DFT results

Crystal & Symmetry & Case & Functional & Remark & E$_{surf}$ [J m⁻²] \\
\hline
MgHfN$_{2}$ & I$\bar{4}$2d & (110) slab, 5.1 Å slab & PBE & - & 1.7 \\
Na$_{2}$HgO$_{2}$ & I4/mmm & (110) slab, 4.9 Å slab & PBE & - & 0.2 \\
PtCuAl$_{4}$ & P4/mmm & (101) slab, 6.7 Å slab & r²SCAN & doubtful: it includes the strain energy of another functional's geometry & 1.3 \\
TaCu & R$\bar{3}$m & (11$\bar{2}$0) slab, 8.3 Å slab & RPBE & doubtful: it includes the strain energy of another functional's geometry & 1.7 \\
KCu3S2 & C2/m & (100) surface, 6.6 Å film & LAK & doubtful: it includes the strain energy of another functional's geometry & 0.4 \\
Ni$_{2}$InSb & Pmn2$_{1}$ & (100) slab, 5.7 Å slab & r²SCAN & doubtful: it includes the strain energy of another functional's geometry & 1.2 \\
baddeleyite-type NbNO & - & (001) slab, 7.6 Å slab & PBEsol & - & 1.6 \\
CuInPI & R3m & (11-20) surface, 18.6 Å film & PBE & doubtful: it includes the strain energy of another functional's geometry & 0.3 \\
zinc-blende InSb & F$\bar{4}$3m & (110) slab, 9.4 Å slab & PBE+D3 & - & 0.5 \\
Li3AlGa2O6 & C2/m & (100) surface, 12.6 Å film & PBEsol & - & 2.2 \\
ScGaN$_{2}$ & P3m1 & (11$\bar{2}$0) slab, 5.0 Å slab & PBEsol & - & 1.6 \\
Ta6C2N & P312 & (11-20) surface, 10.8 Å film & r²SCAN & - & 3.7 \\
YAlInN$_{3}$ & P3m1 & (11$\bar{2}$0) slab, 4.8 Å slab & r²SCAN & - & 2.1 \\
orthorhombic PtSi & Pnma & (001) slab, 15.0 Å slab & PBEsol & doubtful: it includes the strain energy of another functional's geometry & 1.7 \\
Cu4TiS4 & I-42m & (001) surface, 20.9 Å film & PBEsol & - & 0.3 \\
ThCd$_{3}$ & P6$_{3}$/mmc & (0001) slab, 9.8 Å slab & r2SCAN+SOC & doubtful: it includes the strain energy of another functional's geometry & 1.0 \\